{"formula": "tetragonal Li₁₀SiP₂Se₁₂", "sg": "P4₂mc", "case": "ε_[100] = +0.5%, uniaxial", "xc": "r2SCAN meta-GGA", "remark": "doubtful", "directional harmonic mean hole mass ⟨1/mh*⟩⁻¹ [m_e]": 2.724}